Simulation summary

a constant relaxation time in r²SCAN with spin-orbit coupling run on Li4BaAs2 (space group R-3m), temperature: 300, doping: 20 finished: n-type Seebeck coefficient S (CRTA, n = 10²⁰ cm⁻³, T = 300 K) = -132 μV K⁻¹, S (p-type, 10²⁰ cm⁻³, 300 K, constant τ) = 117 μV K⁻¹